ordered Ca<sub>0.5</sub>Sr<sub>0.5</sub>SnO<sub>3</sub> [Amm2] by HSE06@PBE → computed lowest direct bandgap 4.047 eV